Task: estimate the r²SCAN result for a B-for-Ge substitution in clinopyroxene MgGeO3 [C2/c] (25% B doping).
Answer: net spin moment of the cell 1 μB and largest spin moment on one atom 0.617 μB

Q: What does r²SCAN give for a neutral vacancy on the In sublattice (site 3 of 3) in monoclinic In3GaAl4As8 [Cm] (simulation box of 32 atoms)?
A: The net spin moment of the cell is 1.094 μB and the largest spin moment on one atom is 0.367 μB.

Task: estimate the r2SCAN+D3(BJ)-ATM result for a neutral vacancy on the Si sublattice in tetragonal SnGeSi2O8 [P-4] (simulation box of 48 atoms).
Answer: net spin moment of the cell 4 μB and largest spin moment on one atom 0.912 μB

Task: estimate the DD-RSH-CAM result for Bi substituting for Te (next to 6 Li and 3 Na) in NaLiTe [P-62m] (11.1% Bi).
Answer: net spin moment of the cell 1 μB and largest spin moment on one atom 0.321 μB

Q: What does GAM give for a Cd-for-Mn substitution in cubic TiMnRhSn [F-43m] (1 in every 8 substituted) (remark: doubtful: the moment doesn't fit the electron count, so bands are partly filled on this k-mesh)?
A: The net spin moment of the cell is 24.86 μB and the largest spin moment on one atom is 3.547 μB.

Task: estimate the Hartree-Fock result for a S-for-O substitution (next to 1 V) in orthorhombic CaV2O5 [Pmmn] (1 in every 20 substituted) (remark: not the ground state).
Answer: net spin moment of the cell 8 μB and largest spin moment on one atom 1.603 μB

Task: estimate the MS1 result for a K-for-Sr substitution (8-fold site) in monoclinic Sr3IrO6 [P21/c] (1 in every 12 substituted) (remark: not the ground state).
Answer: net spin moment of the cell 11 μB and largest spin moment on one atom 1.526 μB

Task: estimate the r2SCAN+D3(BJ)-ATM result for a S-for-O substitution in tetragonal Cs2MoOCl5 [I4mm] (1 in every 4 substituted).
Answer: net spin moment of the cell 4 μB and largest spin moment on one atom 0.785 μB

Task: estimate the GGA-PBEsol result for a Ti-for-Y substitution in rhombohedral LaYO2 [R-3m] (1 in every 7 substituted) (remark: doubtful).
Answer: net spin moment of the cell 1 μB

Q: What does GGA-PBEsol give for a Ga-for-Ti substitution in monoclinic BaAg2TiF8 [P2/m] (1 in every 4 substituted)?
A: The net spin moment of the cell is 1 μB and the largest spin moment on one atom is 0.109 μB.

Q: What does DFT-LDA give for a neutral vacancy on the F sublattice (site 2 of 6) in triclinic Ag3SbF12 [P-1] (simulation box of 32 atoms) (remark: doubtful)?
A: The net spin moment of the cell is 0.287 μB and the largest spin moment on one atom is 0.064 μB.

Q: What does r2SCAN-L give for a Re-for-Pt substitution in 1T-PtS2 [P-3m1] (1 in every 9 substituted)?
A: The net spin moment of the cell is 3.001 μB and the largest spin moment on one atom is 2.111 μB.

Task: estimate the HSE result for a neutral vacancy on the Y sublattice (11-fold site) in hexagonal Y6NiSb2 [P-62m] (simulation box of 27 atoms) (remark: doubtful).
Answer: net spin moment of the cell 9.535 μB

Q: What does rVV10 give for a Li-for-Cu substitution in monoclinic CuAuF5 [C2/c] (1 in every 4 substituted) (remark: doubtful)?
A: The net spin moment of the cell is 2 μB.

Q: What does r²SCAN give for Cd substituting for Sc in ScBiO4 [Cmmm] (1 in 4)?
A: The net spin moment of the cell is 0.997 μB and the largest spin moment on one atom is 0.136 μB.

Q: What does TASK give for Sb substituting for S (site 4 of 5) in Cd2Zn5S5Se2 [R3m] (1 in 15)?
A: The net spin moment of the cell is 1 μB and the largest spin moment on one atom is 0.256 μB.

Task: estimate the r2SCAN+rVV10 result for Hg substituting for Li in RbLiCrO4 [P63] (1 in 6).
Answer: net spin moment of the cell 1 μB and largest spin moment on one atom 0.180 μB

Task: estimate the r²SCAN result for a Be-for-In substitution (site 2 of 2) in bixbyite In2O3 [Ia-3] (1 in every 16 substituted).
Answer: net spin moment of the cell 1 μB and largest spin moment on one atom 0.302 μB

Task: estimate the GGA-PBEsol result for a Re-for-Mg substitution in wolframite-type MgWO4 [P2/c] (1 in every 4 substituted).
Answer: net spin moment of the cell 1 μB and largest spin moment on one atom 0.561 μB

Task: estimate the GGA-PBEsol result for a neutral P vacancy in Cs2NiP2S6 [P21/c] (44-atom cell) (remark: doubtful: two programs disagree under PBEsol).
Answer: net spin moment of the cell 3 μB

Q: What does DD-RSH-CAM give for Sn substituting for Sb in Ca3NSb [P63/mmc] (1 in 6) (remark: doubtful)?
A: The net spin moment of the cell is 0.250 μB and the largest spin moment on one atom is 0.037 μB.

Q: What does r2SCAN+rVV10 give for a neutral vacancy on the Cs sublattice (6-fold site) in orthorhombic Cs2AgCuO4 [Amm2] (simulation box of 32 atoms)?
A: The net spin moment of the cell is 1 μB and the largest spin moment on one atom is 0.082 μB.

Q: What does GGA-PBEsol give for a H-for-O substitution (site 1 of 2) in orthorhombic perovskite ScAlO3 (1 in every 24 substituted)?
A: The net spin moment of the cell is 1 μB and the largest spin moment on one atom is 0.290 μB.

Task: estimate the AM05 result for In substituting for Sr in double perovskite Sr2AlTaO6 [Fm-3m] (25% In) (remark: doubtful).
Answer: net spin moment of the cell 0.321 μB and largest spin moment on one atom 0.142 μB

Task: estimate the r²SCAN result for a Nb-for-Te substitution in rhombohedral Li2MnTeO6 [R3] (1 in every 4 substituted).
Answer: net spin moment of the cell 11 μB and largest spin moment on one atom 2.611 μB

Q: What does r²SCAN give for a Se-for-O substitution in rhombohedral Sr3NiPbO6 [R-3c] (1 in every 24 substituted)?
A: The net spin moment of the cell is 8 μB and the largest spin moment on one atom is 1.629 μB.

Q: What does r²SCAN give for a Bi-for-Si substitution in tetragonal Na2CdSiSe4 [I-4] (1 in every 4 substituted)?
A: The net spin moment of the cell is 0.999 μB and the largest spin moment on one atom is 0.139 μB.

Q: What does DD-RSH-CAM give for a vanadium-for-Pt substitution in trigonal Zr2SnPtS8 [P-3m1] (1 in every 4 substituted)?
A: The net spin moment of the cell is 1 μB and the largest spin moment on one atom is 1.983 μB.

Q: What does GGA-PBEsol give for a Sb-for-Po substitution in cubic Rb2PoBr6 [Fm-3m] (1 in every 4 substituted)?
A: The net spin moment of the cell is 0.995 μB and the largest spin moment on one atom is 0.169 μB.

Q: What does GGA-PBEsol give for As substituting for Se (next to 4 Zn) in HgZn2SeTe2 [P3m1] (1 in 6) (remark: doubtful)?
A: The net spin moment of the cell is 0.475 μB and the largest spin moment on one atom is 0.050 μB.

Task: estimate the r2SCAN+D3(BJ)-ATM result for a vanadium-for-Bi substitution in eulytite (Bi4Si3O12) (1 in every 8 substituted).
Answer: net spin moment of the cell 2 μB and largest spin moment on one atom 1.495 μB

Q: What does mTASK give for a neutral Mn-on-Tl antisite in Tl2CdMnF6 [Fm-3m] (30-atom cell)?
A: The net spin moment of the cell is 18.99 μB and the largest spin moment on one atom is 4.734 μB.